| Formula | Space group | System | Theory | Remark | Result |
|---|---|---|---|---|---|
| Be-doped antipolar orthorhombic Pbca Hf0.5Zr0.5O2 with 3.12% Be on the cation sites and 1.56% charge-compensating O vacancies on the O sites | - | clamped to the polar phase's (111) plane at 0% biaxial strain, in its own lowest orientation, one quasi-random Zr16Hf15BeO63 cell | r²SCAN+rVV10 | not checked against measurements | ΔE vs. polar Pca21 film -4.9 meV per formula unit |
| N on O's site near the interface of amorphous HfO2 on amorphous InGaZn4O7 | - | 0.8 Å into the amorphous InGaZn4O7 from interface 2, at a site bonded to 1 Hf + 1 In + 2 Zn | TASK | one site in one model; includes a wider rearrangement of the stack; not converged with the cell's size; the same calculation in HSE06 missed its lab check | U_eff = E(q+1) + E(q−1) − 2E(q) at q = +4 0.93 eV; U_eff = E(q+1) + E(q−1) − 2E(q) at q = +3 -0.28 eV; U_eff = E(q+1) + E(q−1) − 2E(q) at q = +2 0.41 eV; U_eff = E(q+1) + E(q−1) − 2E(q) at q = +1 -0.53 eV |
| protonolysis channel of the gas-phase VCl4 + (CH3)2NNH2 reaction leading to V(CH3N(CH3)NH)Cl3 + HCl | - | - | PBE0-D3(BJ)//ωB97X-D3(BJ) | the same calculation in ωB97M-V missed its lab check on activation energies | enthalpy barrier at 298 K with respect to the free reactants on the doublet potential energy surface -30.3 kJ/mol |
| reaction Rh(acac)(cod)* → Rh(acac)* + cod* on Rh(211) precovered with 11.2 B per nm² | - | 1.78 nm² cell, acac: acetylacetonate, cod: 1,5-cyclooctadiene | r²SCAN+rVV10//rev-vdW-DF2 | the same calculation in rev-vdW-DF2 missed its lab check on clean surfaces' barriers; the barrier may be far too high, as the path may not begin at the reactant's lowest pose; the clean surface was searched harder than the layer; DFT didn't follow the whole path; the slab's lower magnetic state isn't used; it binds differently on the clean surface | change in transition-state energy from the clean surface, with both energies relative to the gas 0.84 eV |
| cluster of 4 W atoms on the bare IrO2(110) surface | - | unreacted with the surface | GGA-PBEsol | the same calculation in r2SCAN+rVV10 missed its lab check; may include a change of the surface itself; a larger cell may hold a lower, longer shape; rests on an intact structure that is metastable against reacting with the surface; the thin slab distorts | E_upright/heaped − E_flat -0.10 eV |
| gas-phase reaction Mo(MeCp)(CO)2(NO) + Si(NH2)4 → Mo(NHSi(NH2)3)(CO)2(NO) + MeCpH | - | second reactant: a molecular model of an amino group; surface modeled: silicon nitride; MeCpH: 1-methylcyclopentadiene | ωB97X-D3(BJ) | the new group bends back onto the metal, which a surface may not allow | newly formed Mo–N bond distance in product 1 2.05 angstrom; Mo-N Mayer BO (bond formed, product 1) 0.69; charge on Mo in the first product from Hirshfeld population analysis 0.44 e |
| oxygen vacancy in amorphous indium–zinc oxide (In:Zn atomic ratio 5:1) | - | 21 sampled sites that can trap electrons, Fermi level at the conduction band minimum | r²SCAN | a learned potential made the glass; not checked against measurements | percentage of sites with q = 0 as the lowest-energy charge state 5 % |
| amorphous GaZnO_x (Ga/Zn = 1/2) | - | O atom (bonded to 1 Ga and 3 Zn; 3.06 Å from the defect) at interstitial H (charge -1; as H on metal; nearest metals Zn at 1.6 Å, Ga at 2.9 Å, Zn at 3.0 Å, Zn at 3.2 Å and Ga at 3.4 Å) | HSE06 on r²SCAN geometries | such values missed their lab check; a learned potential made the glass; usually not the lowest form at this charge | ¹⁷O C_Q 1.58 MHz |
| anatase TiO2 | I41/amd | F on O's site next to Y on Ti's site, charge +1, spin 1/2, about C2v symmetry, nucleus: O with 3 Ti at 1.92 to 1.99 Å, 2.69 Å from the atom with the most spin, mean of 4 alike | r²SCAN on HSE06 geometries | a lower, rearranged state exists | N↑ − N↓ in the atom's Voronoi cell 0.046 electrons |
| reaction Ti(N(CH3)2)2Cl2* → Ti(N(CH3)2)Cl2* + N(CH3)2* on Si-terminated C54-TiSi2(111) precovered with 5.1 I per nm² | - | 1.36 nm² cell | harmonic transition-state theory on rev-vdW-DF2 | this method missed its lab check on clean surfaces' barriers; the surface itself rearranges; only an estimate, as no saddle converged; may be too fast, as any rise to the separated fragments isn't counted | log10 of the forward rate constant in s⁻¹ at 200 °C 1.6; log10 of the forward rate constant in s⁻¹ at 300 °C 3.2; log10 of the forward rate constant in s⁻¹ at 400 °C 4.4 |
| amorphous Si2N2O with 1.7 NH2, 3.4 OH and 3.4 NH per nm² | - | etch step (*O)SiF3 + HCl(g) → *OH + SiClF3(g) (HCl breaking the last Si-O back bond; once the site has reacted with 2 HF; the site also has a dative bond to *NH2), at the Si that starts bonded to F at 1.64, F at 1.64, F at 1.67, N at 1.75 and O at 1.77 Å, whose 1.77 Å bond breaks, 1.18 nm² cell | r²SCAN+rVV10 | not checked against measurements; a proton is already shared or passed in the adsorbed state; one patch of a glass that a learned potential made; one site of one small amorphous model; other bonds change too; the reference surface relaxed to a lower form; the surface is metastable, as it has a lower form | reactant adsorption energy (negative if bound) -0.69 eV |
| gas-phase silylation Cu(dmap)2 + SiHCl3 → Cu(SiCl3)(dmap) + Hdmap | - | Hdmap: 1-dimethylamino-2-propanol, dmap: 1-dimethylamino-2-propoxide | transition-state theory with Eckart tunneling on ωB97M-V//ωB97X-D3(BJ) | not checked against measurements | high-pressure-limit log₁₀(reaction efficiency per collision) at 100 °C -9.9; high-pressure-limit log₁₀(reaction efficiency per collision) at 200 °C -9.2; high-pressure-limit log₁₀(reaction efficiency per collision) at 300 °C -8.8; high-pressure-limit log₁₀(reaction efficiency per collision) at 400 °C -8.5 |
| the reactant complex of the gas-phase reaction MoO2(acac)2 + SiH3NHSiH3 → MoO2(N(SiH3)2)(acac) + Hacac | - | singlet; second reactant: a molecular model of an imide bridge; surface modeled: silicon nitride; Hacac: acetylacetone (enol), acac: acetylacetonate | PBE0-D3(BJ)//ωB97X-D3(BJ) | not checked against measurements | relative enthalpy at 298 K (vs. separated reactants) -39.9 kJ/mol |
| 2H-MoS2 | P63/mmc | interstitial H, net spin 0 μB at charge +1 and 1 μB at charge 0 | HISS | one vibration describes it poorly; such barriers missed their lab check, and real ones can be far lower | hole capture barrier E_b (classical, CCD, initial charge state q = 0) 0.04 eV |
| monoclinic gallium oxide | - | substitutional S impurity at the O site, charge +1, spin 1/2, on the O site with 3 Ga at a mean 1.91 Å, about C1 symmetry, nucleus: O with 3 Ga at 1.87 to 2.06 Å, 2.54 Å from the atom with the most spin | DD-PBE0 on HSE06 geometries | this charge is never the stable one | ¹⁷O Fermi contact term -76.3 MHz; ¹⁷O anisotropic HFCC A_aniso (A∥ = A_iso + 2A_aniso) -42.6 MHz; nuclear quadrupole coupling constant of ¹⁷O 3.93 MHz; N↑ − N↓ in the atom's Voronoi cell 0.257 electrons |
| fluorinated monoclinic HfO2(-111), with 18.3 F per nm², after adding 6.1 HF per nm² | - | one impact of a neutral 50 eV Ar atom, incident along the normal, aimed at a point 0.1 Å from the highest Hf atom, on a line that passes 1.11 Å from F 1.6 Å above the top and 1.72 Å from F 1.2 Å above the top, slab at 0 K | r²SCAN molecular dynamics | the total energy wasn't well conserved; one trajectory, not a mean | final KE of the retained atoms (t = 352 fs) 10.49 eV; ΔPE at the last time step (352 fs) 14.48 eV; energy lost to the surrounding solid (modeled as damping) by the end of the simulation at 352 fs 10.26 eV |
| Si0.5Ge0.5(100)-(2×1), with one H on each dimer atom | - | etch step (*Si)2SiH2 → the surface without it + SiH2(g) (SiH2 leaving; once the site has reacted with 1 H2), at the Si that starts bonded to H at 1.49, H at 1.49, Si at 2.35 and Si at 2.35 Å, whose 2.35 Å bond breaks, 1.22 nm² cell | r²SCAN+rVV10 | one random arrangement of the alloy | outward surface dipole change per cell from before to after the step, with any gas-phase product removed -0.04 e Å |
| amorphous InGaO_x (In/Ga = 3/1) | - | In atom (bonded to 6 O at 2.05 to 2.31 Å), defect-free, quenched sample 7 | HSE06 on r²SCAN geometries | such values missed their lab check, which had only other elements; a learned potential made the glass | ¹¹⁵In NQCC (C_Q) 274 MHz |
| pair of parallel-oriented MoSi2N4 septuple layers stacked AbBcBbA BcCaCcB from bottom to top | - | under a vertical pressure of 2 GPa, sites lettered from the bottom, anions in capitals | optB86b-vdW | not checked against measurements | valence-band maximum (VBM) vs. vacuum above the slab -5.279 eV; E_CBM w.r.t. the vacuum above the top surface -3.773 eV |
| CO2 on Si-terminated Mo3Si(110) with 17.0 O atoms per nm² preadsorbed | - | 1.35 nm² cell | optB88-vdW//rev-vdW-DF2 | the same calculation in rev-vdW-DF2 missed its lab check on clean surfaces; the surface itself rearranges; the layer rearranges into a lower form than its reference; an adsorbed state may be short-lived; the layer has a lower arrangement that the search missed; the search may have missed a lower arrangement of the layer; may include a further rebuilding of the surface; it binds differently on the clean surface | coverage-induced change in adsorption energy from the clean surface (positive if weaker) 0.06 eV |
| Si dangling bond (three C back-bonds) near the nitrided SiO2/4H-SiC(0001) and (000-1) interfaces | - | 0.7 Å into the 4H-SiC from interface 1, the Si face, (0001), of 4H-SiC against nitrided SiO2, total charge 0, reaction: Si-H + HF → Si-F + H2 | RPBE | one path at one site in one model; not checked against measurements | energy barrier from the initial state to the transition state 1.64 eV |
| RuSi (ruthenium monosilicide) | Pm-3m | Cl randomly substituted for Si, 6.1 per 100 lattice sites, or 12% of the Si sites | r²SCAN on PBEsol geometries | - | density of states at the Fermi level 0.29 states/(eV atom) |
| HfC (hafnium carbide) | Fm-3m | Sn diffusion by exchange with a vacancy, on C's site, paired with a vacancy of C | optB86b-vdW on r²SCAN geometries | the same calculation in r2SCAN missed its lab check | Q at fixed vacancy concentration 3.38 eV |
| pristine (0001) facet of β-phase Si3N4 | - | C atom (bonded to O and Mo, and to N of the surface; one of 2 alike) of intact adsorbed Mo(CO)6, coverage 0.67 per nm² | HSE06 ΔSCF on r²SCAN+rVV10 geometries | its lab check passed, but had no case like this; the surface is metastable, as it has a lower form; at best metastable, as a reacted form is lower; less sure, as electrons probably drifted into a level that the hole pulls down | C 1s core ionization energy (relative to the vacuum level of the surface with no adsorbate, calibrated using one experimental peak) 292.81 eV |
| a CuInP2S6-type monolayer of CuYP2Se6 | - | in a form that is antipolar, with alternate rows of cells reversed, on the polar form's lattice | r²SCAN | not checked against measurements | energy measured from the polar state -46.3 meV per 10-atom cell |
| cubic yttrium oxide | Ia-3 | substitutional N impurity at the O site paired with an O vacancy, charge -1, C1 symmetry, local vibrational mode: the only one | r²SCAN | its lab check passed, but had no case like this; may lie within the host's longitudinal optical band | mode frequency (harmonic) 626 cm-1 |
| non-crystalline InGaZnO4 formed by cooling at 270 kelvin per picosecond | - | O atom (bonded to 4 In; to 4 In and 1 Zn without the defect; 3.99 Å from the defect) at an O vacancy with one H 2.1 Å away (charge -1; as H on metal; the missing O was bonded to 1 Ga and 3 Zn; the metals nearest to the vacant site are Ga at 1.7 Å, Zn at 1.8 Å, Zn at 2.0 Å, Zn at 2.6 Å and Zn at 2.7 Å) | LAK on r²SCAN geometries | such values missed their lab check; a learned potential made the glass; it may ionize in a larger cell; metals trap two of the electrons, and in HSE06 such forms are almost never as stable as charge +1; includes a lasting rearrangement of the glass | ¹⁷O C_Q 4.55 MHz |
| the reaction Ni(iPr-dad)* → Ni* + iPr-dad* on Ni/Si-terminated NiSi(111) | - | iPr-dad: 1,4-diisopropyl-1,4-diazabutadiene | harmonic transition-state theory on optB88-vdW//rev-vdW-DF2 | the same calculation in rev-vdW-DF2 missed its lab check on barriers; the surface itself rearranges; the saddle has no imaginary mode on a rigid slab | base-10 logarithm of the per-site reverse rate constant in s⁻¹ at 300 °C and unit coverages 0.9 |
| N diffusing outward at the hexagonal MoSi2(10-11) surface with Si termination | - | the most weakly bound atom of an adsorbed layer of 5.6 N atoms/nm² (4 per cell), with the others left on the surface, from its most stable site up to 2.15 Å deep to that on the surface | rev-vdW-DF2 | not checked against measurements; the layer reconstructs the surface, and other reconstructions may be lower; metastable, as a structure with another adatom moved lies lower; a whole plane shifted sideways, so it may depend on the slab's size; a lower route may have been missed; the saddle leads to a state with another adatom moved; not the effective barrier, as the route passes a lower minimum that would trap the atom | E_TS − E_IS without zero-point energy 0.78 eV |
| θ-alumina | - | substitutional Hf impurity at the Al site paired with a substitutional Hf impurity at the Al site, charge +1, spin 1/2, on the Al site with 6 O at a mean 1.93 Å and the Al site with 6 O at a mean 1.93 Å, about Cs symmetry, nucleus: Al with 4 O at 1.74 to 1.75 Å, 3.31 Å from the atom with the most spin | HSE | the isotropic part lacks core polarization | ²⁷Al isotropic hyperfine coupling constant 10.8 MHz; ²⁷Al anisotropic hyperfine constant b (A∥ = a + 2b) 0.87 MHz |
| the reaction Co(iPr-amd)* + H* → Co* + HiPr-amd* on Co/Si-terminated CoSi2(110) | - | HiPr-amd: N,N'-diisopropylacetamidine, iPr-amd: N,N'-diisopropylacetamidinate | r²SCAN+rVV10//rev-vdW-DF2 | the same calculation in rev-vdW-DF2 missed its lab check | energy barrier measured from the isolated adsorbed reactants 1.12 eV |
| reactant complex of the gas-phase protolysis Ir(acac)(cod) + HCOOH → Ir(HCOO)(cod) + Hacac | - | singlet; Hacac: acetylacetone (enol), acac: acetylacetonate, cod: 1,5-cyclooctadiene | ωB97X-D3(BJ) | - | H–O separation for the bond created by the reaction 1.71 angstrom; Mayer bond index of the H-O bond that the reaction creates 0.06 |